Calculated properties

r2SCAN predicts that the C recoil in carbon (space group Fd-3m) (primary knock-on atom with 4 bonds to C, given 56.3 eV of kinetic energy along [-1 -0.48 0.9], 16° from head-on with a bonded neighbor, aimed 0.4 Å wide of the C atom 1.5 Å ahead, one 184-atom simulation at 0 K) (remark: not checked against measurements; run without spin, though a magnetic state lies lower) has a stored defect energy after relaxation of 16.55 eV.
LDA on r2SCAN+rVV10 geometries predicts that the Mg_Ti–V_O defect complex at the 180° (100) domain wall in tetragonal PbTiO3 (with a and b clamped to SrTiO3, charge 0, defect at (0.5, 0.5, 0.5) and (0.5, 0.5, 0) of the non-polar parent's cell, one defect per 65 Å² of wall) (remark: not checked against measurements; the defect partly reverses its neighbours) has a defect–domain-wall binding energy (positive = attractive) of 0.082 eV and an unsigned energy difference of the defect between the two domains of 0.232 eV.
r2SCAN on r2SCAN+rVV10 geometries gives a polar o-phase (Pca21) HfO2 (101) film with 8 layers of metal ions and vacuum on both sides (polar axis c, in-plane lattice relaxed, with areas as cut, with 1 × (OH⁻ added on the positive face and H⁺ added on the negative face) per 36 Å² cell) (remark: not checked against measurements; sensitive to the arrangement of H) a difference in vacuum energy level, positively poled face minus negatively poled face of 0.02 eV.
HSE06 on r2SCAN+rVV10 geometries gives a polar o-phase (Pca21) Hf0.5Zr0.5O2 (001) film with 8 layers of metal ions and vacuum on both sides (after uptake of 2 H2O on each of the two surfaces of a 26 Å² cell, polar axis [001], Hf and Zr occupying alternate planes, face polarity assigned from the original cut) (remark: not checked against measurements) an energy of the parent bulk crystal relative to the bulk monoclinic (P21/c) phase of 67.1 meV per cation.